Computed values

With DFT-PBE, we obtain for hcp Li (P6$_3$/mmc) a resistivity times mean free path, ρλ (in the basal plane) of 9.851 10⁻¹⁶ Ω m² and a resistivity times mean free path, ρλ (along c) of 9.331 10⁻¹⁶ Ω m².